Simulation summary

* lone Cu atom adsorbed on Al(111) with both in-plane lattice constants expanded by 3%: RPBE (remark: the same calculation in r2SCAN+rVV10 missed its lab check on metal adatoms) atomic adsorption energy with respect to the isolated atom (negative means binding) -2.527 eV
* a single Co adatom on Ta(100): PBEsol (remark: the same calculation in r2SCAN+rVV10 missed its lab check on metal adatoms) atomic adsorption energy with respect to the isolated atom (negative means binding) -6.159 eV
* single adsorbed palladium atom on a pseudomorphic palladium double layer supported on W(110): r2SCAN+rVV10 (remark: this method missed its lab check on metal adatoms; the added element's arrangement is assumed) atomic adsorption energy with respect to the isolated atom (negative means binding) -3.484 eV